Calculated properties

Q: What does the study of a defect (r2SCAN+rVV10, along one configuration coordinate) give for palladium at the silver position in Ag₃S₆Sb₂Sc (R3)?
A: The room-temperature linewidth of the acceptor emission band is 0.22 eV.

Task: estimate the the study of a defect (r2SCAN, along one configuration coordinate) result for arsenic at the selenium position in La₂Se₄Sr (I-42d).
Answer: room-temperature linewidth of the acceptor emission band 0.40 eV and defect electron-phonon coupling strength (Huang-Rhys S) 30.2

Task: estimate the the study of a defect (r2SCAN, along one configuration coordinate) result for phosphorus at the sulfur position in Be₂CdMgS₄ (Pc).
Answer: room-temperature linewidth of the acceptor emission band 0.43 eV and defect electron-phonon coupling strength (Huang-Rhys S) 11.1

Q: What does the study of a defect (r2SCAN, along one configuration coordinate) give for nitrogen at the oxygen position in Al₆Cu₇GaO₁₄ (R-3)?
A: The room-temperature linewidth of the acceptor emission band is 0.22 eV.

Q: What does the study of a defect (r2SCAN, along one configuration coordinate) give for phosphorus at the sulfur position in AgAl₂LiS₄ (I-4)?
A: The room-temperature linewidth of the acceptor emission band is 0.36 eV and the defect electron-phonon coupling strength (Huang-Rhys S) is 8.6.

Task: estimate the the study of a defect (r2SCAN, along one configuration coordinate) result for Pd on Ag's site in AgPHSF (P21/c).
Answer: room-temperature linewidth of the acceptor emission band 0.58 eV and defect electron-phonon coupling strength (Huang-Rhys S) 26.0

Task: estimate the the study of a defect (r2SCAN, along one configuration coordinate) result for P on S's site in LiAl2AsS2 (Cmc21).
Answer: room-temperature linewidth of the acceptor emission band 0.39 eV and defect electron-phonon coupling strength (Huang-Rhys S) 10.6

Q: What does the study of a defect (r2SCAN+rVV10, along one configuration coordinate) give for arsenic at the selenium position in ILuSe (Pmmn) (remark: relaxed again to a c axis 12% shorter than its try's)?
A: The room-temperature linewidth of the acceptor emission band is 0.38 eV and the defect electron-phonon coupling strength (Huang-Rhys S) is 32.4.

Q: What does the study of a defect (r2SCAN+rVV10, along one configuration coordinate) give for zinc at the gallium position in GaC₂H₆TeBr (P1)?
A: The room-temperature linewidth of the acceptor emission band is 0.29 eV and the defect electron-phonon coupling strength (Huang-Rhys S) is 7.0.

Q: What does the study of a defect (r2SCAN, along one configuration coordinate) give for Ga on Ge's site in AgInGeS4 (I-4)?
A: The room-temperature linewidth of the acceptor emission band is 0.28 eV and the defect electron-phonon coupling strength (Huang-Rhys S) is 9.3.

Q: What does the study of a defect (r2SCAN+rVV10, along one configuration coordinate) give for nickel at the copper position in AlCuMg₃Te₅ (P1)?
A: The room-temperature linewidth of the acceptor emission band is 0.24 eV and the defect electron-phonon coupling strength (Huang-Rhys S) is 6.6.

Q: What does the study of a defect (r2SCAN, along one configuration coordinate) give for nickel at the copper position in Cu₄Li₆MgS₂₀Si₅Zn₄ (I-4)?
A: The room-temperature linewidth of the acceptor emission band is 0.31 eV and the defect electron-phonon coupling strength (Huang-Rhys S) is 6.8.

Q: What does the study of a defect (r2SCAN, along one configuration coordinate) give for As on Se's site in ZnBe3Se4 (Pmn21)?
A: The room-temperature linewidth of the acceptor emission band is 0.37 eV and the defect electron-phonon coupling strength (Huang-Rhys S) is 8.3.

Task: estimate the DFT-r2SCAN result for nitrogen at the oxygen position in Na₂O₄TlV (I-42m).
Answer: room-temperature linewidth of the acceptor emission band 0.60 eV

Task: estimate the the study of a defect (r2SCAN+rVV10, along one configuration coordinate) result for phosphorus at the sulfur position in GaLiS₃Zn (Cm).
Answer: room-temperature linewidth of the acceptor emission band 0.39 eV and defect electron-phonon coupling strength (Huang-Rhys S) 15.3

Task: estimate the the study of a defect (r2SCAN+rVV10, along one configuration coordinate) result for antimony at the tellurium position in Ag₂CdSeSiTe₃ (Cm).
Answer: room-temperature linewidth of the acceptor emission band 0.19 eV

Task: estimate the r2SCAN+rVV10 result for beryllium at the aluminum position in AlITe (Pnma).
Answer: room-temperature linewidth of the acceptor emission band 0.37 eV

Task: estimate the the study of a defect (r2SCAN+rVV10, along one configuration coordinate) result for phosphorus at the sulfur position in zinc-blende ZnS.
Answer: room-temperature linewidth of the acceptor emission band 0.34 eV and defect electron-phonon coupling strength (Huang-Rhys S) 10.8

Q: What does the study of a defect (r2SCAN+rVV10, along one configuration coordinate) give for palladium at the silver position in AgCaKO₄Sn (P2₁/c)?
A: The room-temperature linewidth of the acceptor emission band is 0.37 eV and the defect electron-phonon coupling strength (Huang-Rhys S) is 6.7.

Task: estimate the the study of a defect (r2SCAN+rVV10, along one configuration coordinate) result for germanium at the arsenic position in AsB₅BeLi (Cmce).
Answer: room-temperature linewidth of the acceptor emission band 0.42 eV and defect electron-phonon coupling strength (Huang-Rhys S) 9.0

Task: estimate the the study of a defect (r2SCAN+rVV10, along one configuration coordinate) result for boron at the carbon position in C₁₅GeSi₁₄ (Cm).
Answer: room-temperature linewidth of the acceptor emission band 0.40 eV and defect electron-phonon coupling strength (Huang-Rhys S) 4.1

Q: What does the study of a defect (r2SCAN+rVV10, along one configuration coordinate) give for silicon at the phosphorus position in AlInP₂ (I-42d)?
A: The room-temperature linewidth of the acceptor emission band is 0.24 eV and the defect electron-phonon coupling strength (Huang-Rhys S) is 4.4.

Task: estimate the the study of a defect (r2SCAN+rVV10, along one configuration coordinate) result for Ni on Cu's site in CuMg2AlTe4 (Pc).
Answer: room-temperature linewidth of the acceptor emission band 0.25 eV and defect electron-phonon coupling strength (Huang-Rhys S) 9.2

Task: estimate the the study of a defect (r2SCAN, along one configuration coordinate) result for C on N's site in PaNS (Pnma).
Answer: room-temperature linewidth of the acceptor emission band 0.33 eV and defect electron-phonon coupling strength (Huang-Rhys S) 8.9

Q: What does r2SCAN+rVV10 give for phosphorus at the sulfur position in Br₁₆H₂Mg₉O₂S₂₄W₁₂ (P3)?
A: The room-temperature linewidth of the acceptor emission band is 0.13 eV.

Q: What does DFT-r2SCAN give for phosphorus at the sulfur position in Cs₂PdS₁₂Si₅ (I4/mcm)?
A: The room-temperature linewidth of the acceptor emission band is 0.43 eV and the defect electron-phonon coupling strength (Huang-Rhys S) is 7.6.